Simulation summary

Crystal, Space group, Theory, TDDFT reflectance at 58.4 nm [%], TDDFT reflectance at 30.4 nm [%], TD-DFT optical penetration depth δp at λ = 58.4 nm [nm], TD-DFT optical penetration depth δp at λ = 30.4 nm [nm]
MgAs2, #12, r2SCAN, 4.6, 0.12, 52.6, 79.5
Al2SiS, #122, r2SCAN, 3.8, 0.15, 52.7, 339.9
NaLi2Ag2, #123, r2SCAN, 0.70, 0.25, 30.7, 24.9
Sr2MnMoO6, #139, r2SCAN, 6.76, 1.73, 8.3, 11.5
Ba3Pt4As4, #71, r2SCAN, 11.4, 0.79, 7.6, 23.2
Lu3Ir7B2, #166, r2SCAN, 18.2, 3.1, 6.2, 10.6
Mo5GaC2, #71, LDA, 26.9, 2.83, 6.8, 7.1
Sc2FeC2, #12, r2SCAN, 5.8, 4.93, 15.1, 7.0